Within r²SCAN, 4H-SiC (space group P6₃mc) in which O replaces 6.25% of the C atoms (3.0×10²¹ cm⁻³) (periodic array of neutral dopants, site beside 4 Si (hexagonal), at the undoped r2SCAN lattice, second-lowest competing form, moved to the site beside 4 Si (quasi-cubic), site symmetry 3m) (remark: not checked against measurements) is found to have an energy relative to the preferred form with site symmetry m of 0.24 eV, a mean nearest-neighbor distance of O of 2.146 Å, a shortest nearest-neighbor distance of O of 1.703 Å, a longest nearest-neighbor distance of O of 2.293 Å and a displacement of O from the lattice site of 0.14 Å.
heavily fluorine-doped GaN (P63mc, 6.25% of the nitrogen replaced, 2.7×10²¹ dopant atoms/cm³) (periodic array of neutral dopants, at the undoped r2SCAN lattice, second-lowest competing form, site symmetry m) was studied in r²SCAN (remark: not checked against measurements), where its energy relative to the preferred form with site symmetry m equals 0.19 eV, its mean nearest-neighbor distance of F equals 2.182 Å, its shortest nearest-neighbor distance of F equals 1.879 Å, its longest nearest-neighbor distance of F equals 2.455 Å and its displacement of F from the lattice site equals 0.85 Å.
Within r²SCAN, β-phase Ga2O3 (C2/m) doped on Ga sites to Nb/(Nb + Ga) = 1.67 at.% (6.3×10²⁰ Nb atoms/cm³) (periodic array of neutral dopants, site beside 6 O, at the undoped r2SCAN lattice, a competing form, moved to the site beside 4 O, site symmetry m) (remark: not checked against measurements) is found to have an energy relative to the preferred form with site symmetry m of 0.65 eV, a mean nearest-neighbor distance of Nb of 1.932 Å, a shortest nearest-neighbor distance of Nb of 1.865 Å, a longest nearest-neighbor distance of Nb of 1.974 Å, a displacement of Nb from the lattice site of 0.35 Å and a magnetic moment per dopant of 1 μB.